| Compound | Space group | Functional | Bulk elastic modulus [GPa] |
|---|---|---|---|
| tetragonal Cd2SiTe4 | I-42m | DFT (r2SCAN) | 26 |
| cubic Ca6PbO8 | Fm-3m | DFT (r2SCAN) | 102 |
| hexagonal Y2ReAl3 | P63/mmc | r2SCAN+rVV10 | 109 |
| triclinic Pd4Ge | P-1 | DFT (r2SCAN) | 164 |
| monoclinic NaTl(SO4)2 | C2/m | r2SCAN+rVV10 | 40 |
| tetragonal BiIn3Te2 | I4/mmm | r2SCAN+rVV10 | 49 |
| La2InSi2 | Pbam | DFT (r2SCAN) | 64 |
| PdAl7Ru8O32 | P-1 | DFT (r2SCAN) | 235 |
| trigonal SrGaAs | P3m1 | DFT (r2SCAN) | 46 |
| tetragonal Mg2Rh5ZnB2 | P4/mbm | DFT (r2SCAN) | 191 |
| tetragonal VFe4Co | P4/mmm | DFT (r2SCAN) | 166 |
| orthorhombic Zn3CrN4 | Pmn21 | DFT (r2SCAN) | 169 |